DFT results

| Crystal | Space group | Functional | Density of states at the Fermi energy including spin-orbit interaction [per eV per atom] |
|---|---|---|---|
| hexagonal MnHfGe | P-62m | DFT-r2SCAN | 0.40 |
| Ca2Pd6Sb | C2/m | DFT-r2SCAN | 0.45 |